{"formula": "Ru(0001) (P63/mmc) with a Ta3AlC2(0001) (P63/mmc) overlayer", "xc": "r2SCAN+rVV10", "ideal work of separation [J m-2]": 6.03, "minimum distance across the interface d_min [Å]": 2.51, "ΔΦ (Ta3AlC2 relative to Ru) [eV]": -0.0513}
{"formula": "Cmc21 Zn2PN3(100) on Cmc21 Mg2PN3(100)", "xc": "r2SCAN+rVV10", "ideal work of separation [J m-2]": 3.29, "minimum distance across the interface d_min [Å]": 2.02, "interface dipole Δ [eV]": 1.91}
{"formula": "GeO2(100) (P42/mnm) with a Nb5B6(010) (Cmmm) overlayer", "xc": "r2SCAN+rVV10 with HSE06 band edges", "remark": "this method failed a lab check: a barrier's change between two metals on one substrate", "n-SBH [eV]": 0.0532, "p-SBH [eV]": 3.70}
{"formula": "In(101)/Ta2O5(111)", "xc": "r2SCAN+rVV10", "remark": "this method failed a lab check: a work of adhesion's change between two substrates", "ideal work of separation [J m-2]": 0.440, "Wad (capped at 2γ_metal) [J m-2]": 0.438, "contact angle [degrees]": 98.8}
{"formula": "TiN(001) on TiC(001) (rock salt structure)", "xc": "r2SCAN+rVV10", "ideal work of separation [J m-2]": 1.41, "Wad (capped at 2γ_metal) [J m-2]": 1.41, "contact angle [degrees]": 102, "interfacial spacing d [Å]": 2.37}
{"formula": "Pt(111) on HfO2(100) (polar orthorhombic hafnia structure)", "xc": "r2SCAN+rVV10", "interfacial spacing d [Å]": 1.79}
{"formula": "NiSb/InGaAs2(110) interface", "xc": "r2SCAN with HSE06 band edges", "remark": "this method failed a lab check: a barrier's change between two contacts on one III–V crystal; this method failed a lab check: a barrier's change between two nitrides or other such compounds on Si or Ge", "n-SBH [eV]": 0.0607, "p-SBH [eV]": 0.458}
{"formula": "RbOCN (rubidium cyanate)", "sg": "Ima2", "xc": "r²SCAN", "enthalpy of formation [eV/atom]": -1.08}
{"formula": "AuAl2(111)/1L TiS3", "xc": "r2SCAN+rVV10", "remark": "the sheet didn't stay whole", "work of separation without relaxation [J m-2]": 1.11, "height of the monolayer above the substrate surface [Å]": 2.46, "WF of the contact [eV]": 4.42, "vacuum-level shift ΔE_vac upon sheet adsorption [eV]": 0.435}
{"formula": "CuGaS2(101) (I-42d) with a KPrO2(0001) (R-3m) overlayer, fit 2", "xc": "r2SCAN+rVV10", "ideal work of separation [J m-2]": 0.194, "minimum distance across the interface d_min [Å]": 3.09, "interface dipole Δ [eV]": -2.10}
{"formula": "F-43m HfPdSn(110) on F-43m CdTe(110)", "xc": "r2SCAN+rVV10", "ideal work of separation [J m-2]": 1.78, "minimum distance across the interface d_min [Å]": 2.75, "interface dipole Δ [eV]": 0.241}
{"formula": "Bi2MgO6(110) (P42/mnm)/Na2Se(110) (Fm-3m) junction", "xc": "r2SCAN+rVV10 with HSE06 band edges", "ΔEv (Bi2MgO6 relative to Na2Se) [eV]": -1.48, "ΔEc (Bi2MgO6 relative to Na2Se) [eV]": -3.36}
{"formula": "Cu3Au(111)/Nb2O5(100)", "xc": "r2SCAN+rVV10", "remark": "this method failed a lab check: a work of adhesion's change between two substrates", "ideal work of separation [J m-2]": 0.700, "Wad (capped at 2γ_metal) [J m-2]": 0.698, "contact angle [degrees]": 125}
{"formula": "AlTc on amorphous Al2O3", "xc": "r²SCAN", "remark": "a learned potential made the glass", "work function of the separated electrode [eV]": 4.20, "ideal work of separation with unrelaxed surfaces [J m-2]": 1.81}
{"formula": "PtSSe/GaS vdW heterojunction", "xc": "r2SCAN+rVV10", "binding energy between the layers [meV/Å²]": 13.2, "vdW gap width [Å]": 3.49, "interface dipole Δ [eV]": 0.0769}
{"formula": "AlN(10-10) (P63mc)/AgAlO2(11-20) (P63/mmc) junction", "xc": "r2SCAN+rVV10 with HSE06 band edges", "ΔEv (AlN relative to AgAlO2) [eV]": -0.0403, "ΔEc (AlN relative to AgAlO2) [eV]": 2.73}
{"formula": "Ti2GaGe3", "sg": "Amm2", "xc": "r²SCAN", "volume per atom [Å3/atom]": 15.9}
{"formula": "Ca3BiN(110) (Pm-3m) with a NbFeSb(110) (F-43m) overlayer", "xc": "r2SCAN+rVV10", "ideal work of separation [J m-2]": 1.42, "minimum distance across the interface d_min [Å]": 1.91, "interface dipole Δ [eV]": 2.50}
{"formula": "CdSe(10-10) (P63mc) with a ScB2(0001) (P6/mmm) overlayer", "xc": "r2SCAN+rVV10 with HSE06 band edges", "remark": "this method failed a lab check: a barrier's change between two metals on one substrate", "n-SBH [eV]": -0.371, "p-SBH [eV]": 1.83}
{"formula": "P63/mmc Pr(0001) on Fddd InOF(100)", "xc": "r2SCAN+rVV10", "minimum distance across the interface d_min [Å]": 2.27, "interface dipole Δ [eV]": -2.29}
{"formula": "Sc2O3(100) (Ia-3) with a Mg2SiO4(010) (Pnma) overlayer", "xc": "r2SCAN+rVV10", "ideal work of separation [J m-2]": 2.39, "minimum distance across the interface d_min [Å]": 1.93, "interface dipole Δ [eV]": 0.563}
{"formula": "I-42d CaGeN2(110) on P-4m2 Ga2AsP(100) [zincblende (110)], fit 2", "xc": "r2SCAN+rVV10 with HSE06 band edges", "ΔEv (CaGeN2 relative to Ga2AsP) [eV]": -1.19, "ΔEc (CaGeN2 relative to Ga2AsP) [eV]": 1.06}
{"formula": "Zr3Pd/a-SiO2 gate stack", "xc": "r2SCAN with HSE06 band edges", "remark": "a learned potential made the glass; doubtful", "p-SBH [eV]": 5.53}
{"formula": "Mg2Sn(111) (Fm-3m) with a KNbO3(100) (Amm2) overlayer, fit 2", "xc": "r2SCAN+rVV10", "ideal work of separation [J m-2]": 0.667, "minimum distance across the interface d_min [Å]": 1.91, "interface dipole Δ [eV]": -1.29}